DFT results

Ca3NiC6 (P63/m) / r2SCAN meta-GGA / net magnetization: 0.0 μ_B/atom
GaInTe₂ (P6₃mc, no. 186) / HSE06+D3 / formation energy: -0.4 eV per atom
Ba₂O₆PaRh (Fm3̄m, no. 225) / r2SCAN meta-GGA / bulk modulus: 156 GPa
CdRb₄Sb₂ (R3̄m, no. 166) / r2SCAN+rVV10 / formation energy: -0.5 eV per atom